DFT results

## bare (100) face of TiN, reaction C2F3O2* + H2 → CF3COOH + H* at a full inhibitor layer of CF3COOH (bound by CF3COOH → C2O2F3* + ½ H2; 5.6 per nm²), in-plane cell area 1.78 nm², pressure of the gas 10 Pa
transition-state theory on r2SCAN+rVV10 results
remark: this method missed its lab check on layers' densities and losses; a higher saddle may lie on the way
Arrhenius activation energy of the reaction from the adsorbed state (250 °C): 1.62 eV
log10 of the prefactor of the reaction from the adsorbed state in s⁻¹ (250 °C): 8.8
log10 of the rate constant of the reaction from the adsorbed state in s⁻¹ (250 °C): -6.8
log10 of the reverse rate constant in s⁻¹ (250 °C): 12.5
log10 of the reaction probability per collision (250 °C): -25.8

## model Ru native oxide: disordered RuO<sub>2</sub> overlayer on Ru(0001), 3.8 OH per nm², reaction Ru(EtCp)2 → C14H17Ru* + H* (by C-H scission; Ru(EtCp)2 = bis(ethylcyclopentadienyl)ruthenium) at a full inhibitor layer of acetylacetone (enol) (bound by Hacac + OH* → C5H7O2* + H2O; 2.5 per nm²), less one molecule per cell,, in-plane cell area 1.57 nm², pressure of the gas 10 Pa
transition-state theory on optB88-vdW//r2SCAN+rVV10 results
remark: not checked against measurements; its electronic state is in doubt; one patch of a glass that a learned potential made; with estimated vibrations
Arrhenius activation energy of the reaction from the adsorbed state (250 °C): 2.12 eV
log10 of the rate constant of the reaction from the adsorbed state in s⁻¹ (250 °C): -6.9
log10 of the reverse rate constant in s⁻¹ (250 °C): 3.2
log10 of the forward rate per site in s⁻¹, ignoring the reverse reaction (250 °C): -7.4

## bare Mo(110), H2 adsorbed on a full inhibitor layer of C6H6 (bound by C6H6 → C6H5* + ½ H2; 2.6 per nm²), 1.54 nm² cell
rev-vdW-DF2//r2SCAN+rVV10 results
remark: r2SCAN+rVV10 missed its lab check on layers' densities and losses
molecular adsorption energy (negative if bound): -0.08 eV

## Mo native oxide, modeled as a-MoO<sub>3</sub> with 4.1 OH/nm², reaction O-H* + Ru(EtCp)2 → O-Ru(EtCp)* + EtCpH (Ru(EtCp)2 = bis(ethylcyclopentadienyl)ruthenium) at a full inhibitor layer of bis(dimethylamino)dimethylsilane (bound by SiMe2(NMe2)2 + H* → SiC4H12N* + C2H7N; 2.0 per nm²), simulation cell cross-section 1.46 nm²
rev-vdW-DF2//r2SCAN+rVV10 results
remark: not checked against measurements; a spectator ligand has slipped on or left its metal; one patch of a glass that a learned potential made
reaction energy (from the separated reactants to the adsorbed products): 1.77 eV

## amorphous WO<sub>3</sub> with 4.1 × 10¹⁴ OH/cm² (model of W native oxide), tetrakis(dimethylamido)hafnium adsorbed on a full inhibitor layer of butylphosphonic acid (bound by BuPO3H2 + OH* → PC4H10O3* + H2O; 1.4 per nm²), less one molecule per cell,, in-plane cell area 1.46 nm², pressure of the gas 10 Pa
transition-state theory on HSE06-D3(BJ)//r2SCAN+rVV10 results
remark: not checked against measurements; one patch of a glass that a learned potential made; with estimated vibrations
log10 of the equilibrium fractional coverage by the intact molecule, ignoring reactions (250 °C): -7.4

## a-Si<sub>2</sub>N<sub>2</sub>O surface with 1.7 NH<sub>2</sub> nm⁻², 3.4 OH nm⁻² and 3.4 NH nm⁻², reaction O-H* + RuCp2 → O-Ru(C5H5)* + CpH (RuCp2 = bis(cyclopentadienyl)ruthenium), in-plane cell area 1.18 nm², pressure of the gas 10 Pa
transition-state theory on optB88-vdW//r2SCAN+rVV10 results
remark: r2SCAN+rVV10 missed its lab check on sticking probabilities; its edge-sharing tetrahedra may be unusually reactive; one patch of a glass that a learned potential made; the slab has a lower form
Arrhenius activation energy of the reaction from the adsorbed state (250 °C): 2.02 eV
log10 of the rate constant of the reaction from the adsorbed state in s⁻¹ (250 °C): -7.0
log10 of the reverse rate constant in s⁻¹ (250 °C): 6.2
log10 of the forward rate per site in s⁻¹, ignoring the reverse reaction (250 °C): -11.9

## bare copper(111), reaction [C6H6N]* + Hf(MeCp)2Me2 → Me* + [C6H6N]Hf(MeCp)2Me (Hf(MeCp)2Me2 = dimethylbis(methylcyclopentadienyl)hafnium) at a full inhibitor layer of aniline (bound by aniline → C6H6N* + ½ H2; 5.4 per nm²), simulation cell cross-section 1.48 nm²
optB88-vdW//r2SCAN+rVV10 results
remark: not checked against measurements; a surface atom is drawn up, over an unknown barrier
reaction energy (from the separated reactants to the adsorbed products): 0.36 eV

## amorphous SiO<sub>2</sub> surface bearing 4.1 OH groups per nm², MoCl5 adsorbed on a full inhibitor layer of phenol (bound by phenol + OH* → C6H5O* + H2O; 4.1 per nm²), less one molecule per cell,, simulation cell cross-section 1.45 nm²
rev-vdW-DF2//r2SCAN+rVV10 results
remark: not checked against measurements; one patch of a glass that a learned potential made; the slab has a lower form
molecular adsorption energy (negative if bound): -0.61 eV

## bare Ru(0001), tetrakis(dimethylamido)hafnium adsorbed on a full inhibitor layer of butylsilane (bound by SiH3(nBu) → SiC4H10* + H2; 6.3 per nm²), less one molecule per cell,, 1.57 nm² cell
optB88-vdW//r2SCAN+rVV10 results
remark: not checked against measurements; the reference layer relaxed to a lower form
molecular adsorption energy (negative if bound): -0.84 eV

## bare tungsten(110), inhibitor layer of (dimethylamino)dimethyl(3,3,3-trifluoropropyl)silane (bound by SiMe2(C2H4CF3)(NMe2) → SiC6H13NF3* + CH3*), 0.7 molecules per nm² in a 1.48 nm² surface cell
r2SCAN+rVV10 results
remark: this form may be reached only by further steps
mean length of the Si-W bonds to the surface: 2.70 Å
mean length of the N-W bonds to the surface: 2.27 Å
mean Bader charge of a molecule's largest adsorbed fragment: -0.38 e
change in the cell's dipole moment from the uninhibited surface (positive if its positive end points outward): 0.75 e Å

## a-Si<sub>3</sub>N<sub>4</sub> surface bearing 4.3 NH<sub>2</sub> groups and 4.3 NH groups per nm², reaction Ru(cymene)(chd) → Ru(cymene)* + chd (Ru(cymene)(chd) = (1,3-cyclohexadiene)(p-cymene)ruthenium), in-plane cell area 1.16 nm², pressure of the gas 10 Pa
transition-state theory on optB88-vdW//r2SCAN+rVV10 results
remark: r2SCAN+rVV10 missed its lab check on sticking probabilities; a lower path may exist; its edge-sharing tetrahedra may be unusually reactive; one patch of a glass that a learned potential made; the slab has a lower form
log10 of the net rate per site in s⁻¹, ignoring competing reactions (150 °C): -21.5
log10 of the net rate per site in s⁻¹, ignoring competing reactions (250 °C): -17.7
log10 of the net rate per site in s⁻¹, ignoring competing reactions (350 °C): -15.1
log10 of the net rate per site in s⁻¹, ignoring competing reactions (450 °C): -13.3

## hydroxylated monoclinic ZrO<sub>2</sub>(-111) (4.5 bridging OH per nm²) bearing the product of O-H* + MoOCl<sub>4</sub> → O-MoOCl<sub>3</sub>* + HCl, reaction MoOCl3* + H2 → MoHOCl2* + HCl, in-plane cell area 1.33 nm², pressure of the gas 10 Pa
transition-state theory on HSE06-D3(BJ)//r2SCAN+rVV10 results
remark: not checked against measurements
log10 of the net rate per site in s⁻¹, ignoring competing reactions (150 °C): -10.5
log10 of the net rate per site in s⁻¹, ignoring competing reactions (250 °C): -8.0
log10 of the net rate per site in s⁻¹, ignoring competing reactions (350 °C): -6.3
log10 of the net rate per site in s⁻¹, ignoring competing reactions (450 °C): -5.1